Q: What does binary-encounter-Bethe (BEB) theory on G0W0 levels//ωB97X-D3(BJ) give for gaseous MoO2Cl2(thf) (name: dichlorodioxo(tetrahydrofuran)molybdenum) (remark: not checked against measurements)?
A: The total electron-impact ionization cross section at 100 eV is 25.7 Å², the total electron-impact ionization cross section at 200 eV is 20.9 Å², the total electron-impact ionization cross section at 500 eV is 12.5 Å² and the total electron-impact ionization cross section at 1000 eV is 7.64 Å².

Q: What does binary-encounter-Bethe (BEB) theory on G0W0 levels//ωB97X-D3(BJ) give for gaseous SiMeCl3 (name: trichloro(methyl)silane) (remark: not checked against measurements)?
A: The total electron-impact ionization cross section at 100 eV is 15.1 Å², the total electron-impact ionization cross section at 200 eV is 11.6 Å², the total electron-impact ionization cross section at 500 eV is 6.63 Å² and the total electron-impact ionization cross section at 1000 eV is 3.97 Å².

Task: estimate the binary-encounter-Bethe (BEB) theory on G0W0 levels//ωB97X-D3(BJ) result for gaseous SnMe3Cl (name: chlorotrimethyltin) (remark: not checked against measurements).
Answer: total electron-impact ionization cross section at 100 eV 16.4 Å², total electron-impact ionization cross section at 200 eV 12.5 Å², total electron-impact ionization cross section at 500 eV 7.13 Å² and total electron-impact ionization cross section at 1000 eV 4.26 Å²

Task: estimate the binary-encounter-Bethe (BEB) theory on G0W0 levels//ωB97X-D3(BJ) result for gaseous SbO2Cl (name: chlorodioxoantimony) (remark: not checked against measurements).
Answer: total electron-impact ionization cross section at 100 eV 9.91 Å², total electron-impact ionization cross section at 200 eV 8.04 Å², total electron-impact ionization cross section at 500 eV 4.79 Å² and total electron-impact ionization cross section at 1000 eV 2.92 Å²

Q: What does binary-encounter-Bethe (BEB) theory on G0W0 levels//ωB97X-D3(BJ) give for gaseous SiH(CF3) (name: hydrido(trifluoromethyl)silicon) (remark: not checked against measurements)?
A: The total electron-impact ionization cross section at 100 eV is 8.58 Å², the total electron-impact ionization cross section at 200 eV is 7.38 Å², the total electron-impact ionization cross section at 500 eV is 4.66 Å² and the total electron-impact ionization cross section at 1000 eV is 2.92 Å².

Task: estimate the binary-encounter-Bethe (BEB) theory on G0W0 levels//ωB97X-D3(BJ) result for gaseous TiCl3(OtBu) (name: (tert-butoxo)trichlorotitanium) (remark: not checked against measurements).
Answer: total electron-impact ionization cross section at 100 eV 25.5 Å², total electron-impact ionization cross section at 200 eV 20.3 Å², total electron-impact ionization cross section at 500 eV 11.9 Å² and total electron-impact ionization cross section at 1000 eV 7.19 Å²